Task: estimate the ωB97M-V/SMD//B3LYP-D4 with no outer waters result for [Ge(C2O4)3]²⁻(aq) (octahedral, singlet, ligand bound by 6 carboxyl O; ligand, in any protonation state: oxalate).
Answer: minimum WBI of the Ge–O bonds to the ligand's carboxyl donor atoms 0.50 and maximum Ge–O(carboxyl) Wiberg bond index (WBI) 0.51